Simulation summary

Calculations on a F substitutional on O (F_O) in glassy WO3 with HSE (remark: this method failed its lab check; a learned potential made the glass; the carrier often lies away from the defect) yield a σ[ε(0/-1)] over sites, level referenced to the VBM of 0.20 eV and a σ[ε(+1/-1)] over sites, level referenced to the VBM of 0.18 eV.

Calculations on glassy SiAlON (25.8 at.% Si, 13.3 at.% Al, 39.6 at.% O and 21.3 at.% N) with r2SCAN+rVV10 (remark: a learned potential made the glass; this method failed its lab check; its conductivities tend to be low) yield an Allen-Feldman thermal conductivity at 100 K of 0.471 W/mK, an Allen-Feldman thermal conductivity at 150 K of 0.723 W/mK, an Allen-Feldman thermal conductivity at 200 K of 0.910 W/mK, an Allen-Feldman thermal conductivity at 250 K of 1.05 W/mK, an Allen-Feldman thermal conductivity at 400 K of 1.30 W/mK and an Allen-Feldman thermal conductivity at 500 K of 1.38 W/mK.